First-principles data

Formula & Case & Functional & Remark & C_Q(⁶⁷Zn) [MHz] \\
\hline
a-InGaZnO$_4$ (cooling rate 270 K/ps) & Zn atom (bonded to 4 O; 3.54 Å from the defect) at interstitial H (charge -1; as H on metal; nearest metals Ga at 1.6 Å, Ga at 2.0 Å, In at 2.6 Å, Zn at 3.5 Å and Zn at 3.5 Å) & LAK on r2SCAN geometries & such values missed their lab check; a learned potential made the glass; usually not the lowest form at this charge & 16.7 \\